According to r2SCAN, AuRb3K2O2Te [Pmm2] (remark: doubtful) has a hole effective mass (harmonic mean over directions) of 2.080 mₑ.
According to PBEsol, Ge substituting for Bi (Ge_{Bi}) in K2Ca2SbBi [P4mm] (1 out of 4) has a total spin moment m_s of the cell of 1 Bohr magnetons and a highest spin magnetic moment among all atomic sites of 0.386 Bohr magnetons.
At the HSE12s level, the (110) surface of Ag4Pd5Pt [P4/mmm] (5.9 Å thick) shows a theoretical E_g of 0.00 eV.
At the HSE06 level, a neutral interstitial B atom (B_{i}) in Ga7Cu2Y3 [R-3m] (48-site supercell) shows an electronic DOS in a window of about ±0.4 eV centered on the Fermi energy of 0.264 states/eV per atom.
At the rVV10 level, a neutral Ti-on-Te antisite defect (Ti_{Te}) (site 6 of 7) in TiZr3SeTe7 [P3m1] (36-atom cell, chemical potentials of the pure elements) shows an E_f of 3.48 eV.
At the r2SCAN level, a neutral Ba vacancy defect (Vac_{Ba}) in SnCuBa [P-6m2] (24-site supercell) shows an electronic DOS in a window of about ±0.4 eV centered on the Fermi energy of 0.742 states/eV per atom.
At the PBEsol level, O substituting for Cl in CuH3NCl [I213] (1 in 8) shows a theoretical maximum gap around the Fermi energy of 2.267 eV and a theoretical highest occupied to lowest unoccupied eigenvalue gap of 0.000 eV.
At the r2SCAN+SOC level, a neutral Sn vacancy in Mg2Au4Sn [C2/m] (42-atom cell) shows an electronic DOS in a window of about ±0.4 eV centered on the Fermi energy of 0.294 states/eV per atom.
According to MACE-MPA-0 (machine-learned potential), Sc3Mg5 [I4/mmm] has a ΔH_f of -0.03 eV per atom.
According to r2SCAN, the (110) surface of AlAu [I4/mcm] (12.3 Å thick) has a nearest-neighbor distance averaged over all atoms of 2.533 Å, a distance between the top and bottom atomic planes of the slab of 10.35 Å and a separation of the closest pair of atoms of 2.486 Å.
At the PBEsol level, Ir substituting for Co (Ir_{Co}) in AlCoRuTa [F-43m] (1 out of 8) shows a ΔE_sub of -0.61 eV.
At the r2SCAN level, W2ZnMgN4 [Imm2] shows a density of 10.87 g cm⁻³, a nearest-neighbor distance averaged over all atoms of 2.133 Å, an a of 2.913 Å, a lattice constant b of 21.37 Å, a lattice parameter c of 5.038 Å and an average bond length from Mg to its 6 closest atoms of 2.165 Å.